First-principles data

zinc blende ZnS, substitutional germanium impurity at the sulfur site (Ge_S)
functional: HSE
zero-phonon line energy E_ZPL for capture of a hole by the defect with charge -1: 2.02 eV
Franck–Condon shift for hole capture at charge -1: 0.48 eV
mean phonon energy of the q → q + 1 hole-capture transition with q = -1: 25 meV
lower bound on the HR factor for hole capture at charge -1: 19.3
classical barrier for nonradiative hole capture in charge state -1: 1.24 eV
luminescence peak if a centre of charge -1 captures a hole radiatively: 1.54 eV

wurtzite aluminium nitride, substitutional lithium impurity at the aluminum site (Li_Al), net spin 1 μB at charge -1 and 0 μB at charge -2
functional: r²SCAN
remark: such values missed their lab check
0 K emission peak width (FWHM) for capture of a CBM electron by the -1 charge state: 0.58 eV
emission FWHM at 0 K for hole capture in charge state -2: 0.40 eV

atomic N on NH-precovered Rh(211) (9.4 NH/nm²), 1.07 nm² cell
functional: rev-vdW-DF2
remark: this method missed its lab check on clean surfaces; the layer rearranges into a higher form than its reference, and a lower one may exist
energy of formation from NH3(g) and H2(g): 1.70 eV
ΔΔE_ads vs. clean surface (positive = weaker binding): 1.50 eV

Ge-for-Zr substitution in amorphous Cu50Zr50, mean over sites
functional: r²SCAN
remark: not checked against measurements; a learned potential made the glass; only 1 site gave a value
substitutional energy with respect to bulk germanium and bulk zirconium: -0.23 eV

amorphous-phase InGaZnO4, O atom (bonded to 2 Ga and 1 Zn; to 1 In, 2 Ga and 1 Zn without the defect; 3.20 Å from the defect) at interstitial H (charge +1; as a hydroxyl; nearest metals Ga at 2.6 Å, In at 2.7 Å, In at 2.7 Å, Ga at 3.0 Å and Zn at 3.4 Å)
functional: LAK on r2SCAN geometries
remark: such values missed their lab check; a learned potential made the glass; includes a lasting rearrangement of the glass
nuclear quadrupole coupling constant C_Q of ¹⁷O: 3.28 MHz

amorphous Al2O3 on amorphous InGa3Zn2O8, Al atom (bonded to 1 H at 1.64 Å and 3 O at 1.72 to 1.78 Å; bonded to the added H; 1.8 Å into the amorphous Al2O3 from the interface) at an O vacancy with added 2 H (charge +2; 0.1 Å into the amorphous Al2O3 from the interface) in a stack
functional: PBEsol ΔSCF on HSE06 geometries
remark: atoms' shifts narrowly missed their lab check; one small model of the interface; includes a wider rearrangement of the stack; the frozen core made Al's shifts 12% off in test molecules
Al 2p XPS peak shift toward higher binding energy from the average position inside the amorphous Al2O3 before the defect is introduced: 0.48 eV
initial-state (IS) core-level shift ΔEIS of Al 2p, with the mean binding energy inside the defect-free amorphous Al2O3 taken as zero: 0.73 eV
total minus initial-state Al 2p BE shift, both measured from the mean line inside the amorphous Al2O3 with the defect absent: -0.25 eV

N2H4* → NH2NH* + H* on Mo(321) precovered with 6.3 I/nm², 1.11 nm² cell
functional: optB88-vdW//rev-vdW-DF2
remark: the same calculation in rev-vdW-DF2 missed its lab check on clean surfaces' barriers; the barrier may be too high, as the path starts above the reactants' lowest state; any barrier to entering the layer is left out
energy of the activated complex relative to the reactant in the gas phase: -0.68 eV

TaB2 (tantalum diboride) in #191, Cl_i migration, in the fastest direction, nearly isotropic
functional: PBEsol + harmonic transition-state theory on rescaled r2SCAN geometries and vibrations
remark: not checked against measurements; the real crystal is probably full of vacancies, unlike this ideal one; the small cell strains the interstitial, raising its energy; the small cell strains the saddle, raising its energy; most of the impurity would be trapped at vacancies, so a measured diffusivity would be lower
log10 diffusivity (m²/s, T = 100 °C): -18.5
log10 diffusivity (m²/s, T = 400 °C): -13.3
log10 diffusivity (m²/s, T = 800 °C): -10.9
diffusion Ea (local Arrhenius slope, 400 °C): 0.86 eV
log₁₀[D₀/(m² s⁻¹)] at 400 °C: -6.9

aminated monoclinic HfO2(001) slab with 3.8 NH2 and 3.8 OH per nm², both in bridge sites, surface Hf atom (bonded to 6 O, and to F of the adsorbate; 1.6 Å below the adsorbate-free surface's top heavy atom) beside reacted NF3 (split into F2N (on N) and F (on Hf)), coverage 0.95 per nm²
functional: HSE06 ΔSCF on r2SCAN+rVV10 geometries
remark: its lab check passed, but had no case like this; the surface is metastable, as it has a lower form; other products may be lower; less sure for a transition metal in a compound
Hf 4f7/2 core-level shift with respect to the substrate line: 0.23 eV

the reaction Me-amd* → CH3NC(CH3)NCH2* + H* on Ru(10-15) precovered with 23.6 B per nm², 1.35 nm² cell, Me-amd: N,N'-dimethylacetamidinate
functional: harmonic transition-state theory on optB88-vdW//rev-vdW-DF2
remark: the same calculation in rev-vdW-DF2 missed its lab check on clean surfaces' barriers; the surface itself rearranges; the layer rearranges into a higher form than its reference, and a lower one may exist; the barrier may be far too high, as the path may not begin at the reactant's lowest pose; the search may have missed a lower arrangement of the layer; the barrier may be too low, as DFT didn't follow the whole path
log₁₀ of the forward rate constant kf (s⁻¹) at 200 °C: -2.0
log₁₀ of the forward rate constant kf (s⁻¹) at 300 °C: 0.5
log₁₀ of the forward rate constant kf (s⁻¹) at 400 °C: 2.3

wurtzite-type GaN with magnesium substituted on 16.7% and tin on 16.7% of the cation sites, stress-free, one quasi-random Ga32Mg8Sn8N48 cell
functional: r2SCAN+rVV10
mass per unit volume: 5.776 g cm⁻³
effective polar phonon wavenumber perpendicular to c: 523 cm-1
effective IR-active phonon frequency for E ∥ c: 498 cm-1

(010)-oriented monoclinic ZrO2 between two (001)-oriented TiN electrodes with O added at an areal density of 5.5 nm⁻², O vacancy (4.2 Å into the monoclinic ZrO2(010) from the electrode's outer plane; nearest its centre are O at 1.6 Å, Zr at 2.2 Å and Zr at 2.3 Å) in a stack
functional: PBEsol on r2SCAN geometries
remark: atoms' shifts narrowly missed their lab check; one small model of the interface
defect-induced initial-state O 1s core-level shift for one atom 1.6 Å from the defect center: 0.22 eV
defect-induced initial-state Zr 3d core-level shift for one atom 2.2 Å from the defect center: -0.16 eV
defect-induced initial-state Zr 3d core-level shift for one atom 2.3 Å from the defect center: 0.16 eV
defect-induced initial-state O 1s core-level shift for one atom 2.4 Å from the defect center: 0.25 eV
defect-induced initial-state Zr 3d core-level shift for one atom 2.5 Å from the defect center: -0.05 eV
defect-induced initial-state O 1s core-level shift for one atom 2.5 Å from the defect center: 0.26 eV

α-quartz silicon(IV) oxide in #154, boron-lithium pair (B_Si–Li_i), charge +1, spin 1/2, about C1 symmetry, nucleus: O with 2 Si at 1.60 to 1.62 Å, 2.61 Å from the atom with the most spin
functional: HSE
p contribution to the site's PAW-sphere spin magnetisation: 0.016 electrons

alpha-gallium sesquioxide in #167, substitutional arsenic impurity at the oxygen site (As_O), charge +5, As relaxed off the site, like an interstitial beside a vacancy, no free-carrier scattering, averaged over directions
functional: PBEsol (partly with r2SCAN force constants) + T-matrix and Boltzmann transport
remark: the same calculation in r2SCAN missed its lab check on dopants that give free carriers; the defect's scattering is probably a little low; rough, as it's largely extrapolated to long waves
lattice thermal conductivity at 300 K for a defect concentration of 1 × 10²¹ cm⁻³: 3.32 W/mK

pristine monoclinic ZrO2(-111), C atom (bonded to 3 H and C; one of 2 alike) of intact adsorbed AlMe2(OiPr), coverage 0.75 per nm²
functional: HSE06 ΔSCF on r2SCAN+rVV10 geometries
remark: its lab check passed, but had no case like this
C 1s core ionization energy (relative to the vacuum level of the surface with no adsorbate, calibrated using one experimental peak): 289.77 eV

elementary step CHC* → C2* + H* on the Al/Cu-terminated η2-CuAl(001) surface, with cell axes ordered b < c < a
functional: harmonic transition-state theory on RPBE//rev-vdW-DF2
log₁₀ of the forward rate constant kf (s⁻¹) at 200 °C: 1.4
log₁₀ of the forward rate constant kf (s⁻¹) at 300 °C: 3.3
log₁₀ of the forward rate constant kf (s⁻¹) at 400 °C: 4.6
log10(k_rev/s⁻¹) at 300 °C, per site at unit coverages: 6.6

transition state for the gas-phase abstraction reaction Ti(CH3)Cl3 + O → Ti(CH2)Cl3 + OH, triplet path
functional: ωB97X-D3(BJ)
breaking carbon–hydrogen bond distance: 1.29 angstrom
breaking-bond C-H MBO: 0.51
length of the developing oxygen–hydrogen bond: 1.23 angstrom
Mayer bond order (MBO) of the O–H bond being formed: 0.48

bilayer of H-MoSeTe (Se-Mo-Te from the bottom) on H-MoSeTe (Te-Mo-Se from the bottom) in AbA BcB stacking, sites lettered from the bottom, anions in capitals
functional: rev-vdW-DF2 with spin-orbit coupling
remark: not checked against measurements
valence-band maximum (VBM) at Γ vs. vacuum above the slab: -4.381 eV
projected weight of the highest-energy valence band state on layer 1 from the bottom: 47 %
projected weight of the highest-energy valence band state on layer 2 from the bottom: 53 %
conduction band edge Ec at 0.58 of the Γ–K distance from the zone center, relative to the vacuum level on the upper side: -3.786 eV
CBM weight on layer 1 from the bottom: 65 %
CBM weight on layer 2 from the bottom: 35 %

gas-phase ligand exchange Ir(Me-amd)(CO)2 + BH3 → IrH(CO)2 + BH2N(C(CH3)(NCH3))(CH3), Me-amd: N,N'-dimethylacetamidinate
functional: ωB97M-V//ωB97X-D3(BJ)
remark: not checked against measurements
reaction free energy ΔG at 100 °C and 1 bar: 18.6 kJ mol⁻¹
reaction free energy ΔG at 200 °C and 1 bar: 14.3 kJ mol⁻¹
reaction free energy ΔG at 300 °C and 1 bar: 9.9 kJ mol⁻¹
reaction free energy ΔG at 400 °C and 1 bar: 5.5 kJ mol⁻¹

reaction Co(acac)3* → Co(CH3C(O)CHC(CH2)O)(acac)2* + H* on Si-terminated CoSi2(111) precovered with 5.4 Cl per nm², 1.49 nm² cell, acac: acetylacetonate
functional: optB88-vdW//rev-vdW-DF2
remark: the same calculation in rev-vdW-DF2 missed its lab check on clean surfaces' barriers; any barrier to entering the layer is left out
energy of the activated complex relative to the reactant in the gas phase: -0.42 eV

transition state in the aqueous oxidation of the Si-H bond of SiH2(GeH3)-H (a cluster model of SiGe) by H2SO5, 3 further explicit waters, etchant at 1 mol/L, its parts already together, one-step oxidation; at this point: Si-O forms, H-O forms, Si-H breaks, O-O breaks and 2 H transfers
functional: B3LYP-D4/C-PCM
Si–H distance to the leaving group: 1.595 angstrom
absolute value of the imaginary frequency: 785 cm-1
r(Si–O, forming): 2.931 angstrom
entering group–reaction centre–leaving group angle: 8 °

IrSi (iridium monosilicide) in #62, Ru_i migration, axes b < a < c
functional: PBEsol on r2SCAN geometries
remark: not checked against measurements
Em along [010]: 1.80 eV
activation energy for migration in three dimensions: 2.59 eV
formation energy of the highest transition state for Ru migration, referenced to bulk Ru: 4.14 eV

polar o-Hf0.5Zr0.5O2 co-doped with cation-site Sc (6.25%) and anion-site Cl (3.12%), stress-free, one quasi-random Hf15Zr15Sc2O62Cl2 cell, single domain, axis 1 the long one and 3 along the polarization as counted from fluorite
functional: r2SCAN+rVV10
remark: not checked against measurements
second-order elastic constant C11: 374 GPa
second-order elastic constant C22: 377 GPa
second-order elastic constant C33: 359 GPa
second-order elastic constant C23: 119 GPa
second-order elastic constant C13: 101 GPa
second-order elastic constant C12: 145 GPa

the second transition state in the aqueous cleavage of the Si-N bond of Si(OH)3-N(SiH3)2 (a cluster model of silicon nitride) by acetic acid, 3 further explicit waters, etchant at 1 mol/L, associative path; at this point: Si-N breaks
functional: B3LYP-D4/C-PCM
Si–N distance to the leaving group: 2.435 angstrom
absolute value of the imaginary frequency: 188 cm-1